Simulation summary

* clean W(110), surface W atom (bonded to 10 W, and to N and Sn of the adsorbate; 0.1 Å above the adsorbate-free surface's top heavy atom; one of 3 alike) beside reacted Sn(NMe2)4 (split into C4H12N2Sn (on W) and 2 × C2H6N (on W)), coverage = 0.88/nm2: r²SCAN on r²SCAN+rVV10 geometries (remark: other products may be lower) W Bader charge (ground state) 0.26 e, Bader charge of W with the core hole (hole charge included) -0.32 e